DFT results

optB88-vdW//r²SCAN+rVV10 run on bare W(110), reaction Hf(MeCp)2Me(OMe) → Hf(MeCp)2(OMe)* + Me* (Hf(MeCp)2Me(OMe) = methoxo(methyl)bis(methylcyclopentadienyl)hafnium) at a full inhibitor layer of butanal (bound by butanal → C4H7O* + ½ H2; 4.0 per nm²), 1.48 nm² cell (remark: not checked against measurements) finished: reaction energy (from the separated reactants to the adsorbed products) = 1.21 eV
r²SCAN+rVV10//rev-vdW-DF2 run on the reaction MoH2* → MoH* + H* on Si-terminated Mo3Si(110) (remark: this method puts whole depositions too far uphill) finished: reaction energy (each species adsorbed separately) = 0.16 eV
rev-vdW-DF2 run on CH3C(O)CHCCH2* dissociation to CH3C(O)CHCCH* + H* at the (321) surface of molybdenum (remark: not checked against measurements) finished: reaction energy (each species adsorbed separately) = -0.86 eV
rev-vdW-DF2 run on the reaction CH3CH(CH3)NC(CH3)NC(CH2)CH3* → CH3CH(CH3)NC(CH3)NC(CH)CH3* + H* on Al/Ni-terminated NiAl(110) (remark: not checked against measurements) finished: reaction energy (each species adsorbed separately) = -0.14 eV
RPBE//rev-vdW-DF2 run on Al(CH3)3Cl* fragmentation step giving Al(CH3)2Cl* + CH3* on an IrAl(110) slab with an Al/Ir mixed termination (remark: this method puts whole depositions too far uphill) finished: reaction energy (each species adsorbed separately) = -1.14 eV
rev-vdW-DF2//r²SCAN+rVV10 run on methylated a-SiO2 (SiOCH model) with 2.8 Si-CH3 and 1.4 OH per nm², reaction [C4H12NSi]* + Ru(chd)(CO)3 → [C4H12NSi]Ru(chd)(CO)2* + CO (Ru(chd)(CO)3 = tricarbonyl(1,3-cyclohexadiene)ruthenium) at a full inhibitor layer of bis(dimethylamino)dimethylsilane (bound by SiMe2(NMe2)2 + H* → SiC4H12N* + C2H7N; 0.7 per nm²), cell footprint 1.45 nm² (remark: not checked against measurements; one patch of a glass that a learned potential made; the slab may have a lower form) finished: reaction energy (from the separated reactants to the adsorbed products) = 0.71 eV, reaction energy (from the separated reactants to the separated products) = 0.82 eV
r²SCAN+rVV10 run on clean Si(001) 2×1, reaction Sn (adatom) + Si (top layer) → Sn (top layer) + Si (adatom) (an adatom's exchange into the top layer), cell cross-section 2.36 nm² parallel to the surface (remark: not checked against measurements; a bare dimer is flat rather than buckled in some state) finished: reaction energy = 0.19 eV
r²SCAN+rVV10//rev-vdW-DF2 run on the reaction CH3C(CH2)NH2* → CH2C(CH2)NH2* + H* on Si-terminated NiSi2(111) (remark: not checked against measurements) finished: reaction energy (each species adsorbed separately) = -0.41 eV